First-principles data

single O2 molecule on suspended graphene with one H-terminated nanopore (one six-atom ring missing, one H on each of 6 rim atoms), at the top of the permeation barrier by r2SCAN+rVV10 → out-of-plane distance of the mass center from the middle plane of the sheet 0.01 Å, lateral COM distance from the defect centre 0.00 Å, θ_tilt of the molecular axis from the sheet normal 19 °, sum of the net atomic Bader charges in the molecule -0.30 e, smallest separation between oxygen in the molecule and hydrogen in the sheet 1.97 Å, O–O bond length of the molecule 1.269 Å